RPBE//rev-vdW-DF2 run on the reaction Nb(N(CH3)2)5(g) + 2/3 Si3H8(g) → NbSi2(s) + 5 CH3NCH2(g) + 31/6 H2(g) (remark: this method missed its lab check, putting depositions too far uphill) finished: reaction energy from total electronic energies = 3.00 eV, free energy of reaction, ΔGr, at 200 °C and a partial pressure of 1 bar for each gas = -3.55 eV, free energy of reaction, ΔGr, at 300 °C and a partial pressure of 1 bar for each gas = -4.72 eV, free energy of reaction, ΔGr, at 400 °C and a partial pressure of 1 bar for each gas = -5.88 eV
a collision-limit estimate on r²SCAN-D4//PBE0-D3(BJ) run on gas-phase reaction SiMe3(OAc) → SiMe3 + OAc (remark: not checked against measurements) finished: log₁₀ of the upper-bound high-pressure-limit rate coefficient in s⁻¹ at 200 °C = -31.7, log₁₀ of the upper-bound high-pressure-limit rate coefficient in s⁻¹ at 300 °C = -22.8, log₁₀ of the upper-bound high-pressure-limit rate coefficient in s⁻¹ at 400 °C = -16.5
RPBE-D3//r²SCAN+rVV10 run on adsorption structure of SiF4 on bare, non-hydroxylated m-HfO2(-111), coverage 0.76 per nm², reacted: split into SiF3 (on Hf and O) and F (on Hf), 1 Si-F bond opened (remark: not checked against measurements; other products may be lower) finished: reactive adsorption energy E_ads vs. gas-phase adsorbate (more negative = stronger binding) = -1.68 eV
HSE06 run on Si dangling bond (backed by two Ge and one Si) with Al in place of the Si near the interface of HfO2/SiO2 on Si0.75Ge0.25(001) strained to Si, interface 4: lower (001) face of Si0.75Ge0.25 abutting SiO2, 0.6 Å into Si0.75Ge0.25 (remark: one site in one model; one charge is only metastable; this method missed its lab check) finished: (0/-1) charge transition level above the VBM of Si0.75Ge0.25 = 1.09 eV